L12 AlFe3 was studied in MACE-MPA-0 (machine-learned potential) (remark: without LO-TO splitting), where its highest zone-center phonon equals 311 cm-1.